[optB88-vdW] PbGe3S4 (Pm), on the lattice of PbGe3Se4: hole conductivity effective mass (directional harmonic mean) = 1.487 m0
[LDA] Cd6S2SeTe3 (Cm), +2% (001) biaxial strain, out-of-plane dimension fixed: hole conductivity effective mass (directional harmonic mean) = 0.137 m0, elastic strain energy = 7.372 meV/atom, ⟨σ∥⟩ (tension positive) = 2.153 GPa
[r2SCAN] cubic scandium(III) oxide (Ia-3), +3.38% shear deformation between [001] and [110] (remark: doubtful): hole conductivity effective mass (directional harmonic mean) = 1.735 m0
[r2SCAN] ZrAl2SrO6 (R32) (remark: doubtful): hole conductivity effective mass (directional harmonic mean) = 1.931 m0
[LDA] AlGa2P2As (P3m1): hole conductivity effective mass (directional harmonic mean) = 0.192 m0
[r2SCAN] ScLuSi2O7 (C2), +1.8% shear deformation between [010] and [001]: hole conductivity effective mass (directional harmonic mean) = 3.066 m0, elastic strain energy = 0.957 meV/atom, shear stress τ = 1.423 GPa
[GLLB-SC] Ta2O5 (Pmmn), -1.5% uniaxial strain along [001]: hole conductivity effective mass (directional harmonic mean) = 2.191 m0
[AM05] Zn4MgS3Se2 (R3m), +2.4% uniaxial deformation along [1-100]: hole conductivity effective mass (directional harmonic mean) = 0.398 m0, elastic strain energy = 2.773 meV/atom, axial stress under uniaxial loading (tensile positive) = 1.774 GPa
[mBJ] SnC3Si (R3m): hole conductivity effective mass (directional harmonic mean) = 0.443 m0
[optB88-vdW] Sn4ZrS8Se2 (P3m1): hole conductivity effective mass (directional harmonic mean) = 0.594 m0
[GLLB-SC] CdF2 (P3121) (remark: doubtful): hole conductivity effective mass (directional harmonic mean) = 3.765 m0
[PBE] Sn3KP3 (Pnma): hole conductivity effective mass (directional harmonic mean) = 0.665 m0